With DFT-LDA, we obtain for Ti3Mo2Zn (P4/mmm) a formation energy of -0.17 eV/atom. With DFT (PBEsol), we obtain for WIrCu (P4/nmm) a formation energy of -0.02 eV/atom. With HSE06 hybrid DFT, we obtain for CdZn2S3 (P63mc) a formation energy of -0.85 eV/atom. With DFT (PBEsol), we obtain for Fr2KSbH2F4 (I4/mmm) a formation energy of -1.69 eV/atom. With AM05, we obtain for AgSn (No. 11) (remark: doubtful: it includes the strain energy of another functional's geometry) a formation energy of 0.01 eV/atom. With HSE06 hybrid DFT, we obtain for PtAg2Cu (Cmmm) a formation energy of -0.01 eV/atom. Calculations on Rb₂ZrCl₄Br₂ (No. 139) with HSE06 hybrid DFT (remark: doubtful: it includes the strain energy of another functional's geometry) yield a formation energy of -2.03 eV/atom. Calculations on AuCuIn₂Te₄ (No. 121) with r²SCAN+D3(BJ)-ATM yield a formation energy of -0.30 eV/atom. Calculations on Mg₄PdAl (No. 97) with DFT-LDA yield a formation energy of -0.30 eV/atom. Calculations on BePb₄SSe₄ (No. 160) with DFT (PBEsol) yield a formation energy of -0.35 eV/atom. With DFT-LDA, we obtain for Mg₂NiAu₃ (No. 166) a formation energy of -0.31 eV/atom. Calculations on CoAgSn₄ (No. 123) with LAK yield a formation energy of 0.27 eV/atom. Calculations on LiMgHgSb (F-43m) with DFT (PBEsol) yield a formation energy of -0.40 eV/atom. Calculations on Na₄BaBi₂ (No. 166) with SG4 yield a formation energy of -0.51 eV/atom. Calculations on ordered BaPdTe₀.₇₅Se₀.₂₅ (No. 44) with GAM yield a formation energy of -0.96 eV/atom. With DFT (PBEsol), we obtain for Y₂ScCu₃O₆ (No. 12) (remark: doubtful: it relaxed to a cell whose proportions differ from the given one's by over 8%) a formation energy of -2.40 eV/atom.